Simulation summary

compound; symmetry; system; method; remark; ²⁹Si principal hyperfine coupling constant (smallest in magnitude) [MHz]; ²⁹Si hyperfine parameter A2 (principal values ordered by magnitude) [MHz]; largest-magnitude principal value of the ²⁹Si hyperfine tensor [MHz]
diamond cubic Si; Fd-3m; Al on Si's site next to interstitial Cr, charge +1, spin 2, about Cs symmetry, nucleus: Si with 3 Si at 2.35 to 2.37 Å, 1 Al at 2.55 Å and 1 Cr at 2.65 Å, 2.65 Å from the atom with the most spin, mean of 2 alike; HSE; the isotropic part lacks core polarization; 3.75; 7.59; 12.7